Computed values

r²SCAN on r²SCAN+rVV10 geometries gives a surface Ga atom (bonded to 4 O, and to 2 O of the adsorbate; 1.9 Å below the adsorbate-free surface's top heavy atom) beside the adsorbed product of the step OH* + CF3COOH → O2CCF3* + H2O on hydroxylated β-Ga2O3(010) surface with 5.8 terminal and 5.8 bridging OH groups per nm² (coverage 0.73 per nm²) (remark: the product may have lower forms) an atoms-in-molecules (AIM) charge on Ga in the ground state of 1.98 e and a final-state Bader charge of Ga, including the core-hole charge of 2.37 e.

transition-state theory with Eckart tunneling on r²SCAN-D4//ωB97X-D3(BJ) predicts that the protonolysis reaction AlCl3(g) + PH3(g) → Al(PH2)Cl2(g) + HCl(g) (remark: the same calculation in ωB97M-V missed its lab check on rates) has a decadic logarithm of the reaction rate constant in cm³ per molecule per second at 100 °C in the high-pressure limit of -23.6, a decadic logarithm of the reaction rate constant in cm³ per molecule per second at 200 °C in the high-pressure limit of -21.3, a decadic logarithm of the reaction rate constant in cm³ per molecule per second at 300 °C in the high-pressure limit of -19.8 and a decadic logarithm of the reaction rate constant in cm³ per molecule per second at 400 °C in the high-pressure limit of -18.7.

HSE06 on r²SCAN geometries gives a Ga atom (with a share of the trapped electrons; neighbours O at 1.79, 1.91 and 2.03 Å; nearest metal Ga at 2.43 Å; 1.8 Å from the defect) at an O vacancy (charge 0; the missing O was bonded to 1 In and 2 Ga; nearest metals Ga at 1.3 Å, Ga at 1.8 Å, In at 2.4 Å, Ga at 3.3 Å and Ga at 3.6 Å) in amorphous In-Ga oxide (In:Ga = 1:5) (remark: such values missed their lab check; a learned potential made the glass) a C_Q (e²qQ/h) of ⁷¹Ga of -37.0 MHz and a quadrupolar asymmetry parameter ηQ of 0.55.

DFT (LDA) gives vacancy-containing SrZrO3 perovskite (1 Sr-site and 1 O-site vacancy in 8 formula units) (lowest arrangement found, stress-free, space group Pm, pseudocubic axes a ≤ b ≤ c) (remark: not checked against measurements; includes local shifts around the defects) an average polar displacement of Zr along a of 0.017 Å, a mean polar displacement Δ_Zr along b of 0.040 Å, an average polar shift of Zr in the c direction of 0.000 Å and an ionic contribution to the polarization based on formal charges of 7.1 μC/cm².